First-principles data

triclinic Ga1 In3 La4 O12 [P-1]
functional: GGA-PBEsol
E_mix (ref. LaInO3 and LaGaO3, both Pnma): 15.27 meV per atom